Formula; Space group; System; Theory; Remark; Highest Γ-point phonon frequency [cm⁻¹]
AlRhF6; R-3; -3% uniaxial strain along [1-100]; GGA-PBEsol; without LO-TO splitting; 644